DFT results

| formula | system | method | remark | result |
|---|---|---|---|---|
| the gas-phase reaction Ir(Me-amd)(CO)2 + H2 → IrH(CO)2 + HMe-amd | Me-amd: N,N'-dimethylacetamidinato | ωB97M-V//PBE0-D3(BJ) | not checked against measurements | reaction enthalpy at 298 K 165.4 kJ/mol; Gibbs energy of reaction at 298 K and 1 bar 145 kJ/mol; Gibbs energy of reaction at 500 K and 1 bar 128 kJ/mol; Gibbs energy of reaction at 700 K and 1 bar 111 kJ/mol |
| gas-phase reaction MoCl4(PMe3)2 + SiH4 → MoHCl3(PMe3)2 + SiH3Cl | - | PBE0-D3(BJ) | not checked against measurements | reaction enthalpy at 298 K 9.0 kJ/mol; reaction entropy at 298 K and 1 bar 9 J/(mol K) |
| the gas-phase reaction Al(iPr-amd)Cl2 → Al(CH3)Cl2 + CH3CH(CH3)NC(CH3)NCHCH3 | iPr-amd: N,N'-diisopropylacetamidinate | CCSD(T)//PBE0-D3(BJ) | not checked against measurements | reaction enthalpy at 298 K 284.8 kJ/mol |
| gas-phase reaction SiH2(NMe2)2 + NH3 → SiH(NH2)(NMe2)2 + H2 | - | ωB97M-V//PBE0-D3(BJ) | - | reaction enthalpy at 298 K -57.9 kJ/mol; Gibbs energy of reaction at 298 K and 1 bar -47 kJ/mol; Gibbs energy of reaction at 500 K and 1 bar -41 kJ/mol; Gibbs energy of reaction at 700 K and 1 bar -36 kJ/mol |
| vapor-phase ligand metathesis of SiCl4 with AlI3 giving SiCl3I and AlClI2 | - | PW6B95-D3(BJ)//ωB97X-D3(BJ) | not checked against measurements | reaction enthalpy at 298 K 10.0 kJ/mol |
| the gas-phase reaction SbH2(NCO) → SbH + HNCO | - | PBE0-D3(BJ) | not checked against measurements | reaction enthalpy at 298 K 106.4 kJ/mol; reaction entropy at 298 K and 1 bar 131 J/(mol K) |
| gas-phase ligand exchange SiH3N(CH3)2 + Al(N(CH3)2)3 → SiH2(N(CH3)2)2 + AlH(N(CH3)2)2 | - | ωB97M-V//ωB97X-D3(BJ) | not checked against measurements | reaction enthalpy at 298 K 5.4 kJ/mol; Gibbs energy of reaction at 100 °C and 1 bar 1.5 kJ/mol; Gibbs energy of reaction at 200 °C and 1 bar 0.7 kJ/mol; Gibbs energy of reaction at 300 °C and 1 bar 0.1 kJ/mol; Gibbs energy of reaction at 400 °C and 1 bar -0.6 kJ/mol |
| gas-phase reaction Ru(CH2CHCH2)2(cod) → Ru(cyclo[CH2CH2CHCHCH2CHCHCH])(CH2CHCH2) + CH3CHCH2 | cod: 1,5-cyclooctadiene | r²SCAN+rVV10//PBE0-D3(BJ) | not checked against measurements | reaction enthalpy at 298 K 134.2 kJ/mol |
| SiH2Cl2 + N2H4 → SiH2ClNHNH2 + HCl (gas-phase protonolysis) | - | r²SCAN-D4//ωB97X-D3(BJ) | - | reaction enthalpy at 298 K 26.8 kJ/mol |
| gas-phase ligand exchange Pt(MeCp)(CH3)3 + Zn(C2H5)2 → Pt(C2H5)(MeCp)(CH3)2 + Zn(C2H5)(CH3) | - | ωB97M-V//ωB97X-D3(BJ) | not checked against measurements | reaction enthalpy at 298 K -22.3 kJ/mol; Gibbs energy of reaction at 100 °C and 1 bar -18.2 kJ/mol; Gibbs energy of reaction at 200 °C and 1 bar -17.6 kJ/mol; Gibbs energy of reaction at 300 °C and 1 bar -17.1 kJ/mol; Gibbs energy of reaction at 400 °C and 1 bar -16.7 kJ/mol |
| MoOCl4 + HI → MoOCl3I + HCl (gas-phase protonolysis) | - | r²SCAN-D4//ωB97X-D3(BJ) | the same calculation in ωB97M-V missed its lab check on transition metals' reaction enthalpies | reaction enthalpy at 298 K 2.5 kJ/mol |
| gas-phase reaction between SiH2(CH3)2 and OH yielding SiH2(CH2)(CH3) and H2O by abstraction | - | PW6B95-D3(BJ)//ωB97X-D3(BJ) | - | reaction enthalpy at 298 K -64.3 kJ/mol |
| BF3 + HCl → BClF2 + HF (gas-phase protonolysis) | - | PBE0-D3(BJ)//ωB97X-D3(BJ) | - | reaction enthalpy at 298 K 61.9 kJ/mol |
| the gas-phase reaction HN(CH3)2 + SiH(OSiH3)3 → H2 + Si(OSiH3)3(N(CH3)2) | second reactant: a molecular model of a hydride; surface modeled: silica | PBE0-D3(BJ)//ωB97X-D3(BJ) | not checked against measurements | reaction enthalpy at 298 K -64.2 kJ/mol |
| the gas-phase reaction Y(OMe)3 + H2O → Y(OH)(OMe)2 + MeOH | - | ωB97M(2)//PBE0-D3(BJ) | not checked against measurements | reaction enthalpy at 298 K 5.2 kJ/mol |
| bimolecular gas-phase addition step H2 + MoO2I2 → MoH(O)(OH)I2 | - | ωB97M-V//ωB97X-D3(BJ) | not checked against measurements | reaction enthalpy at 298 K 20.6 kJ/mol; Gibbs energy of reaction at 100 °C and 1 bar 60.9 kJ/mol; Gibbs energy of reaction at 200 °C and 1 bar 72.4 kJ/mol; Gibbs energy of reaction at 300 °C and 1 bar 84.0 kJ/mol; Gibbs energy of reaction at 400 °C and 1 bar 95.7 kJ/mol |